PET-MAD-S 1.6 (machine-learned potential) run on HfMoC (P31m) finished: bulk modulus = 222 GPa
PET-MAD-S 1.6 (machine-learned potential) run on SeMoO6 (P4/mmm) finished: bulk modulus = 166 GPa
rev-vdW-DF2 run on In1 Ir3 (Pm3̄m, No. 221) finished: bulk modulus = 258 GPa
PET-OMat-S (machine-learned potential) run on TiCrCN (R3m) (remark: not the ground state) finished: bulk modulus = 217 GPa
GGA-PBE run on S (P3₁21, No. 152) (remark: doubtful: it relaxed to a cell whose proportions differ from the given one's by over 8%) finished: bulk modulus = 8 GPa; vs lab value: S (orthorhombic, Fddd): bulk modulus = 7.7 GPa
EAM (force field) run on NiCuAl2 (P3m1) (remark: doubtful: it relaxed to a cell whose proportions differ from the given one's by over 8%) finished: bulk modulus = 79 GPa
GGA-PBEsol run on CdAl (R-3m) finished: bulk modulus = 69 GPa
PET-MAD-S 1.6 (machine-learned potential) run on Ga1 P1 (P6̄m2, No. 187) finished: bulk modulus = 88 GPa; vs lab value: Ga1 P1 (cubic, F-43m): bulk modulus = 89 GPa
GGA-PBE run on Ge2 O6 Sn1 Ti1 (R3m, No. 160) finished: bulk modulus = 111 GPa
GGA-PBEsol run on O6 Pb1 Sn2 Sr1 (P4/mmm, No. 123) finished: bulk modulus = 160 GPa
MEAM (force field) run on Co3 Mn3 Ni4 (P4mm, No. 99) finished: bulk modulus = 178 GPa
MACE-MPA-0 (machine-learned potential) run on rock-salt HfN (Fm-3m) finished: bulk modulus = 283 GPa; vs lab value: bulk modulus = 260 GPa